Simulation summary

Crystal, Symmetry, Functional, Remark, Result
monoclinic BaCoS2O8, "C2/m, #12", r2SCAN+U, -, largest site-resolved magnetic moment 2.63 Bohr magnetons; magnetization 0.00 T; energy advantage of parallel spin alignment over the best alternative arrangement -2 meV per magnetic atom
U2Fe2C3, C2/m, DFT-r2SCAN, -, largest site-resolved magnetic moment 2.08 Bohr magnetons; magnetization 0.00 T; absolute DOS spin polarization at EF 0.00 %; energy advantage of parallel spin alignment over the best alternative arrangement -58 meV per magnetic atom
Zr4O7F, P-43m, DFT-r2SCAN, the magnetic order is undecided, largest site-resolved magnetic moment 0.11 Bohr magnetons; magnetization 0.08 T; absolute DOS spin polarization at EF 90 %
cubic NbRaO3, "Pm-3m, #221", DFT-r2SCAN, the magnetic order is undecided, largest site-resolved magnetic moment 0.07 Bohr magnetons; magnetization 0.02 T; absolute DOS spin polarization at EF 3 %; energy advantage of parallel spin alignment over the best alternative arrangement 1 meV per magnetic atom
orthorhombic VNbLaB6, "Amm2, #38", DFT-r2SCAN, the magnetic order is undecided, largest site-resolved magnetic moment 0.76 Bohr magnetons; magnetization 0.00 T; absolute DOS spin polarization at EF 0.00 %; energy advantage of parallel spin alignment over the best alternative arrangement -8.1 meV per magnetic atom
trigonal IrSnCdO6, "P312, #149", DFT-r2SCAN, the magnetic order is undecided, largest site-resolved magnetic moment 1.05 Bohr magnetons; magnetization 0.00 T
Hf2Nb5Co, P4/mmm, DFT-r2SCAN, -, largest site-resolved magnetic moment 1.37 Bohr magnetons; magnetization 0.05 T; absolute DOS spin polarization at EF 1 %; energy advantage of parallel spin alignment over the best alternative arrangement 4 meV per magnetic atom
Sr5Mg4NiMn6Pt4O30, C2/m, DFT-r2SCAN, the magnetic order is undecided, largest site-resolved magnetic moment 2.60 Bohr magnetons; magnetization 0.07 T; energy advantage of parallel spin alignment over the best alternative arrangement 0.0 meV per magnetic atom
Na2MnTiS4, P2/m, DFT-r2SCAN, the magnetic order is undecided, largest site-resolved magnetic moment 4.18 Bohr magnetons; magnetization 0.39 T; absolute DOS spin polarization at EF 100 %; energy advantage of parallel spin alignment over the best alternative arrangement 3 meV per magnetic atom
tetragonal CaSrF, "P4/nmm, #129", DFT-r2SCAN, -, largest site-resolved magnetic moment 0.06 Bohr magnetons; magnetization 0.00 T; absolute DOS spin polarization at EF 0.00 %
orthorhombic Co3Mn2VGe3, "Pnma, #62", DFT-r2SCAN, the magnetic order is undecided, largest site-resolved magnetic moment 3.55 Bohr magnetons; magnetization 1.02 T; absolute DOS spin polarization at EF 31 %; energy advantage of parallel spin alignment over the best alternative arrangement -1 meV per magnetic atom
Ti3O4, Cmc21, r2SCAN+U, -, largest site-resolved magnetic moment 1.22 Bohr magnetons; magnetization 0.00 T; energy advantage of parallel spin alignment over the best alternative arrangement -109 meV per magnetic atom